Simulation summary

PBEsol ΔSCF on r2SCAN+rVV10 geometries run on fluorinated bixbyite Y₂O₃(111) surface (3.1 bridging F/nm²), surface Y atom (bonded to 5 O, and to Cl of the adsorbate; 1.5 Å below the adsorbate-free surface's top heavy atom) beside reacted SiMe3Cl (split into C3H9Si (on O) and Cl (on Y)), coverage 0.52 per nm² (remark: its lab check passed, but had no case like this; its calibration, in a metal, may not carry over; other products may be lower; less sure for a transition metal in a compound) finished: Y 3d5/2 core-level binding energy (CLBE, from the surface's pre-adsorption vacuum level, aligned to one measured peak) = 161.00 eV